DFT-r2SCAN run on HfSiO₄ [No. 141], arsenic on the silicon site finished: Bader charge of the As atom (defect charge +1) = 2.90 e, Bader charge of the As atom (defect charge -1) = 1.82 e
PBEsol on HSE06 geometries run on aluminum nitride AlN, arsenic on the aluminum site, charge state -3, total spin 1/2, approximate point group C1 (remark: this charge is never the stable one) finished: net spin on all the Al atoms = 0.19 electrons, net spin on all the As atoms = 0.41 electrons, net spin on all the N atoms = 0.40 electrons
RPBE//rev-vdW-DF2 run on (CH3)2NNH2 adsorbed on Ru(0001) precovered with 1.3 dmbd per nm², 1.59 nm² cell, dmbd: 2,3-dimethylbutadiene (remark: the same calculation in rev-vdW-DF2 missed its lab check on clean surfaces) finished: adsorption energy (negative if bound) = -0.13 eV
transition-state theory on HSE06-D3(BJ)//r2SCAN+rVV10 run on amorphous Al₂O₃ with 7.2 OH/nm², reaction [C3H4F3S]* + MoO2Cl2 → Cl* + [C3H4F3S]MoO2Cl at a full inhibitor layer of CF3C2H4SH (bound by CF3C2H4SH + OH* → C3H4SF3* + H2O; 2.7 per nm²), 1.11 nm² periodic slab, gas held at 10 Pa (remark: not checked against measurements; no saddle was found; one patch of a glass that a learned potential made; the products lie above the transition state; the slab has a lower form; with estimated vibrations) finished: log10 of the reaction probability per collision (400 °C) = 0.0
RPBE//rev-vdW-DF2 run on an adlayer of atomic F on Mo(321), 1.11 nm² cell finished: mean formation energy per adsorbate (17.1 per nm², against F2(g)) = -3.39 eV, mean formation energy per adsorbate (18.0 per nm², against F2(g)) = -3.31 eV
r2SCAN+rVV10 run on freestanding (100)-oriented monoclinic Hf₀.₅Zr₀.₅O₂ (P21/c) thin film with a thickness of 6 cation layers, Hf/Zr alternating plane by plane, εxx = εyy = +3%, unpassivated (remark: not checked against measurements) finished: mean bond length in cation layer 1 (counted from the surface, mean of both faces) = 2.080 Å, mean bond length in cation layer 2 (counted from the surface, mean of both faces) = 2.146 Å, mean bond length in cation layer 3 (counted from the surface, mean of both faces) = 2.151 Å
r2SCAN+rVV10//rev-vdW-DF2 run on reaction AlH(N(CH3)3)* → Al(N(CH3)3)* + H* on Al-terminated θ-CuAl2(001) (remark: this method puts whole depositions too far uphill) finished: reaction energy (each species adsorbed separately) = 0.27 eV
PBEsol on rescaled r2SCAN geometries run on ruthenium silicide RuSi [No. 221], B bound to the Si vacancy, B with 4 Ru and 1 Si neighbors (remark: not checked against measurements) finished: binding energy of interstitial B to the vacancy (positive if they attract, without zero-point energy) = 1.68 eV, binding energy of interstitial B to the vacancy (positive if they attract, with zero-point energy from r2SCAN) = 1.72 eV